According to r²SCAN+rVV10, a 5-atom rhenium nucleus on the graphene surface (unreacted adsorbed state) (remark: this method missed its lab check) has an energy of the heaped or upright form less the flat-lying form of -2.20 eV.